PBEsol run on tetragonal NbW2B2 (No. 127) (remark: without LO-TO splitting) finished: highest optical phonon frequency at Γ = 594 cm⁻¹
r2SCAN run on rhombohedral LaRbS2 (No. 160) (remark: without LO-TO splitting) finished: highest optical phonon frequency at Γ = 245 cm⁻¹
r2SCAN run on orthorhombic ordered RbAuSe0.5Te0.25S0.25 (No. 44), at p = 6 GPa (remark: without LO-TO splitting) finished: highest optical phonon frequency at Γ = 354 cm⁻¹
PBEsol run on Mg2ZnO3 (Cc) (remark: without LO-TO splitting) finished: highest optical phonon frequency at Γ = 540 cm⁻¹
PBEsol run on B8 AlP, at p = 4 GPa (remark: without LO-TO splitting) finished: highest optical phonon frequency at Γ = 452 cm⁻¹
r2SCAN run on HfTaNbC3 (Imm2) (remark: without LO-TO splitting) finished: highest optical phonon frequency at Γ = 648 cm⁻¹
rVV10 run on trigonal Ti3S4Te2 (No. 156) (remark: without LO-TO splitting) finished: highest optical phonon frequency at Γ = 350 cm⁻¹
MACE-MPA-0 (machine-learned potential) run on rhombohedral Hf2NSe (No. 160) (remark: without LO-TO splitting) finished: highest optical phonon frequency at Γ = 445 cm⁻¹
PET-OMat-S (machine-learned potential) run on tetragonal ZnIr2Zr (No. 123), ε_biax = -0.75% in the (110) plane (remark: without LO-TO splitting) finished: highest optical phonon frequency at Γ = 216 cm⁻¹
PBEsol run on titanite-type CaGe2O5 (No. 15), +2% (001) biaxial strain, out-of-plane dimension fixed (remark: without LO-TO splitting) finished: highest optical phonon frequency at Γ = 812 cm⁻¹
PET-OMat-S (machine-learned potential) run on orthorhombic In3CuRh2 (No. 65) (remark: without LO-TO splitting) finished: highest optical phonon frequency at Γ = 184 cm⁻¹
HSEsol run on YScCu (I4mm) (remark: without LO-TO splitting) finished: highest optical phonon frequency at Γ = 208 cm⁻¹